Calculated properties

1. wurtzite GaN, complex formed by an In dopant on a Ga site and a B dopant on a Ga site, charge 0, C1 symmetry, local vibrational mode: the 7th highest of 7 found about its light atoms, in a phonon gap: r2SCAN meta-GGA (remark: its lab check passed, but had no case like this; the defect has a further local mode, which wasn't calculated) ¹¹B→¹⁰B isotope shift of the harmonic frequency for the defect's B atom 4.5 cm⁻¹
2. hexagonal La2O3, complex formed by a N dopant on an O site and a Hf dopant on a La site, charge -2, at a 4-fold site of O, C1 but nearly Cs symmetry, local vibrational mode: the highest of 2, mainly a stretch of Hf-N: r2SCAN meta-GGA (remark: its lab check passed, but had no case like this) Δω_harm (¹⁴N → ¹⁵N at the defect N) -16.2 cm⁻¹
3. 2H-WS2 in P63/mmc, C on S's site next to a vacancy of S, 2H polytype, at the measured lattice, charge 0, C3v symmetry, local vibrational mode: the highest of 2, 2-fold degenerate: r2SCAN meta-GGA harmonic isotope shift ν(¹³C) − ν(¹²C) for substitution of the defect C atom -29.7 cm⁻¹
4. bixbyite Y2O3, complex formed by a Si dopant on an Y site and a Si dopant on an Y site, charge +2, C1 symmetry, local vibrational mode: the 4th highest of 8: r2SCAN meta-GGA (remark: its lab check passed, but had no case like this) isotopic shift of the harmonic frequency on replacing both ²⁸Si atoms of the defect with ³⁰Si -11.3 cm⁻¹
5. polar orthorhombic HfO2 in Pca21, orthorhombic, complex formed by a N dopant on an O site and a Mg dopant on a Hf site, charge +2, at a 3-fold site of O, C1 symmetry, local vibrational mode: the highest of 2: r2SCAN meta-GGA (remark: its lab check passed, but had no case like this) Δω_harm (¹⁴N → ¹⁵N at the defect N) -22.8 cm⁻¹
6. alpha-SnO in P4/nmm, In on Sn's site next to N on O's site, charge -1, Cs symmetry, local vibrational mode: the highest of 2: r2SCAN meta-GGA (remark: its lab check passed, but had no case like this) Δω_harm (¹⁴N → ¹⁵N at the defect N) -14.7 cm⁻¹
7. diamond-cubic Ge in Fd-3m, cubic, complex formed by N on a lattice site and Bi on a lattice site, at the measured lattice, charge 0, C3v symmetry, local vibrational mode: the only one, 2-fold degenerate: r2SCAN meta-GGA Δω_harm (¹⁴N → ¹⁵N at the defect N) -17.1 cm⁻¹
8. HfSiO4 in I41/amd, tetragonal, complex formed by an O-site vacancy and a N dopant on an O site, charge +2, Cs symmetry, local vibrational mode: the only one, mainly a stretch of Si-N, in a phonon gap: r2SCAN meta-GGA (remark: its lab check passed, but had no case like this) Δω_harm (¹⁴N → ¹⁵N at the defect N) -18.5 cm⁻¹, ²⁸Si→³⁰Si isotope shift of the harmonic frequency for one Si atom 1.76 Å from the defect's N -5.9 cm⁻¹
9. zinc-blende GaAs in F-43m, N on As's site next to interstitial H, charge 0, C3v symmetry, local vibrational mode: the highest of 4, mainly a stretch of N-H: r2SCAN meta-GGA change in harmonic wavenumber upon deuteration at the defect's H site -777.0 cm⁻¹, ν(H)/ν(D) (harmonic, H → D at the defect) 1.368, Δω_harm (¹⁴N → ¹⁵N at the defect N) -6.4 cm⁻¹
10. zincblende BN, B self-interstitial, charge +1, D2d symmetry, local vibrational mode: the 2nd highest of 2, degenerate: r2SCAN meta-GGA ¹¹B→¹⁰B isotope shift of the harmonic frequency for the defect's B atom 35.9 cm⁻¹
11. zircon-type ZrSiO4, complex formed by an interstitial H atom and a La dopant on a Zr site, charge 0, C1 symmetry, local vibrational mode: the 4th highest of 4, a bend or wag of H across its bond to O, in a phonon gap: r2SCAN meta-GGA (remark: its lab check passed, but had no case like this) harmonic isotopic shift on replacing ¹⁶O with ¹⁸O at a site 0.99 Å from the defect's H -5.9 cm⁻¹
12. cubic AlAs, O dopant on an As site, charge -1, Cs symmetry, local vibrational mode: the highest of 8: r2SCAN meta-GGA isotopic shift in harmonic frequency when the defect's ¹⁶O is replaced by ¹⁸O -25.2 cm⁻¹
13. ZrHfO4 in Pc, monoclinic, complex formed by a Sr dopant on a Hf site and a C dopant on an O site, polar orthorhombic phase, Hf and Zr in alternate (001) planes, charge -1, at a 3-fold site of O, C1 symmetry, local vibrational mode: the highest of 2, mainly a stretch of O-C: r2SCAN meta-GGA (remark: its lab check passed, but had no case like this) harmonic isotope shift ν(¹³C) − ν(¹²C) for substitution of the defect C atom -19.5 cm⁻¹, harmonic isotopic shift on replacing ¹⁶O with ¹⁸O at a site 1.47 Å from the defect's C -19.2 cm⁻¹
14. 4H-SiC, complex formed by a C-site vacancy and a Mg dopant on a Si site, 4H polytype, charge -1, Cs symmetry, local vibrational mode: the highest of 3, mostly of atoms other than the defect's Mg, in a phonon gap: r2SCAN meta-GGA (remark: its lab check passed, but had no case like this) Δω_harm (²⁴Mg → ²⁶Mg at the defect Mg) -1.0 cm⁻¹